Compound  Theory  Remark  Result
amorphous Ni82La18  DFT (r2SCAN)  a learned potential made the glass  density 8.272 g/cm^3; mean coordination number 11.4; mean bond distance 2.702 angstrom; formation energy E_f -0.0894 eV atom⁻¹
SiC0.096N0.274 glass (ρ = 2.512 g/cm³)  r2SCAN+rVV10  a learned potential made the glass  modulus of elasticity in tension 149 GPa; mean bond distance 2.112 angstrom; formation energy E_f -0.130 eV atom⁻¹; pressure P -1.9 GPa
amorphous Ge24As18Se44.1Te13.9  hybrid DFT (HSE06)  a learned potential made the glass  calculated band gap (tail states excluded) 1.84 eV
amorphous B44H35C21 at 2.160 g/cm³  DFT (r2SCAN)  a learned potential made the glass  low-frequency dielectric constant 11.1
Si–Mg–O–N glass (31.9 at.% Si, 8.5 at.% Mg, 34 at.% O and 25.6 at.% N)  r2SCAN with HSE06's shift  a learned potential made the glass  calculated Tauc gap 5.15 eV; index of refraction (n) for 633 nm light 1.777
Mg–Si–O–N glass (21.7 at.% Mg, 21.7 at.% Si, 39.6 at.% O and 17 at.% N)  r2SCAN+rVV10  a learned potential made the glass  density 2.828 g/cm^3; modulus of elasticity in tension 129 GPa; average number of nearest neighbors per cation 4.37; mean bond distance 1.883 angstrom; formation energy E_f -2.41 eV atom⁻¹
Si–Al–Y–O glass (16.8 at.% Si, 11 at.% Al, 8.8 at.% Y and 63.4 at.% O)  r2SCAN+rVV10  a learned potential made the glass  density 3.227 g/cm^3; modulus of elasticity in tension 80.5 GPa; average number of nearest neighbors per cation 4.64; mean bond distance 1.899 angstrom; formation energy E_f -3.24 eV atom⁻¹
Zn–Si–Sn–O glass (31 at.% Zn, 8.3 at.% Si, 4.4 at.% Sn and 56.3 at.% O)  r2SCAN+rVV10  a learned potential made the glass  density 4.988 g/cm^3; modulus of elasticity in tension 91.8 GPa; average number of nearest neighbors per cation 4.34; mean bond distance 1.934 angstrom; formation energy E_f -1.94 eV atom⁻¹
Si–Al–O–N glass (28.6 at.% Si, 11.7 at.% Al, 29.9 at.% O and 29.9 at.% N)  DFT (r2SCAN)  a learned potential made the glass  low-frequency dielectric constant 7.14
Hf–Si–Al–O glass (28.6 at.% Hf, 3.4 at.% Si, 1.7 at.% Al and 66.4 at.% O)  r2SCAN+rVV10  a learned potential made the glass  density 8.568 g/cm^3; modulus of elasticity in tension 151 GPa; average number of nearest neighbors per cation 6.17; mean bond distance 2.068 angstrom; formation energy E_f -3.63 eV atom⁻¹
Si–Al–Y–B–O glass (11.7 at.% Si, 9.4 at.% Al, 9 at.% Y, 7.5 at.% B and 62.3 at.% O)  r2SCAN with HSE06's shift  a learned potential made the glass  calculated Tauc gap 6.36 eV; index of refraction (n) for 633 nm light 1.657
amorphous Si5Se58S37  r2SCAN+rVV10  a learned potential made the glass  density 3.324 g/cm^3; modulus of elasticity in tension 11.6 GPa; mean coordination number 2.10; mean bond distance 2.239 angstrom; formation energy E_f 0.00645 eV atom⁻¹
amorphous Ti91Si9 oxide  DFT (r2SCAN)  a learned potential made the glass  low-frequency dielectric constant 29.8
non-crystalline CuZrNi (atomic ratio Cu:Zr:Ni = 73:16:11)  DFT (r2SCAN)  a learned potential made the glass  density 8.434 g/cm^3; mean bond distance 2.641 angstrom; formation energy E_f -0.0577 eV atom⁻¹
Si–Y–Al–O glass (19.8 at.% Si, 13 at.% Y, 3.2 at.% Al and 64 at.% O)  DFT (r2SCAN)  a learned potential made the glass  energy of formation -3.25 eV atom⁻¹
Si–Al–O–N glass (33 at.% Si, 3.3 at.% Al, 49.8 at.% O and 14 at.% N)  r2SCAN+rVV10  a learned potential made the glass  density 2.456 g/cm^3; modulus of elasticity in tension 99.9 GPa; average number of nearest neighbors per cation 3.97; mean bond distance 1.663 angstrom; formation energy E_f -2.45 eV atom⁻¹
amorphous Ta50La45Hf5 oxide  r2SCAN+rVV10  a learned potential made the glass  density 7.373 g/cm^3; modulus of elasticity in tension 82.1 GPa; average number of nearest neighbors per cation 6.54; mean bond distance 2.252 angstrom; formation energy E_f -3.44 eV atom⁻¹
Ti–Hf–Al–O glass (18.9 at.% Ti, 9.3 at.% Hf, 6.2 at.% Al and 65.6 at.% O)  r2SCAN with HSE06's shift  a learned potential made the glass  calculated Tauc gap 4.24 eV; index of refraction (n) for 633 nm light 2.210
amorphous Zr64Zn36 oxide  r2SCAN+rVV10  a learned potential made the glass  density 5.618 g/cm^3; modulus of elasticity in tension 130 GPa; average number of nearest neighbors per cation 5.78; mean bond distance 2.099 angstrom; formation energy E_f -3.08 eV atom⁻¹
Ti–Ge–O glass (17 at.% Ti, 16.3 at.% Ge and 66.7 at.% O)  DFT (r2SCAN)  a learned potential made the glass  low-frequency dielectric constant 13.1
SiCOH glass (atomic ratio Si:C:O:H = 17:28:10:45, ρ = 2.309 g/cm³)  r2SCAN with HSE06's shift  a learned potential made the glass; this method failed a lab check: refractive index  index of refraction (n) for 633 nm light 2.016
GeSe glass (atomic ratio Ge:Se = 44:56)  DFT (r2SCAN)  a learned potential made the glass  low-frequency dielectric constant 16.3
Zn–Ge–W–In–O glass (17.1 at.% Zn, 11.4 at.% Ge, 5.3 at.% W, 4.2 at.% In and 62 at.% O)  r2SCAN with HSE06's shift  a learned potential made the glass  calculated Tauc gap 3.62 eV; index of refraction (n) for 633 nm light 1.945
La–Zr–Nb–O glass (17.4 at.% La, 9.1 at.% Zr, 8.4 at.% Nb and 65.2 at.% O)  r2SCAN with HSE06's shift  a learned potential made the glass  calculated Tauc gap 4.77 eV; index of refraction (n) for 633 nm light 2.104
GeAsS glass (atomic ratio Ge:As:S = 50:19:31)  r2SCAN with HSE06's shift  a learned potential made the glass; this method failed a lab check: Tauc gap, between like materials  calculated Tauc gap 0.657 eV
amorphous Si62B23Na15 oxide  r2SCAN+rVV10  a learned potential made the glass  density 2.197 g/cm^3; modulus of elasticity in tension 38.3 GPa; average number of nearest neighbors per cation 3.93; mean bond distance 1.726 angstrom; formation energy E_f -2.81 eV atom⁻¹
amorphous Ge42Ga26Se32  r2SCAN with HSE06's shift  a learned potential made the glass; this method failed a lab check: Tauc gap, between like materials  calculated Tauc gap 0.822 eV
AsSbSe glass (atomic ratio As:Sb:Se = 5:41:54)  r2SCAN with HSE06's shift  a learned potential made the glass; this method failed a lab check: Tauc gap, between like materials  calculated Tauc gap 1.17 eV
melt-quenched amorphous Co0.61Fe0.18B0.13Ta0.08  DFT (r2SCAN)  a learned potential made the glass  density 9.410 g/cm^3; mean coordination number 12.3; mean bond distance 2.497 angstrom; formation energy E_f 0.0320 eV atom⁻¹
amorphous Si91Al9 oxynitride with 60% N  DFT (r2SCAN)  a learned potential made the glass  low-frequency dielectric constant 7.33
non-crystalline FeTaB (atomic ratio Fe:Ta:B = 60:5:35)  DFT (r2SCAN)  a learned potential made the glass  density 7.897 g/cm^3; mean bond distance 2.403 angstrom; formation energy E_f -0.0647 eV atom⁻¹
Si–La–Ti–O glass (19.1 at.% Si, 12.4 at.% La, 3.9 at.% Ti and 64.6 at.% O)  DFT (r2SCAN)  a learned potential made the glass  low-frequency dielectric constant 12.3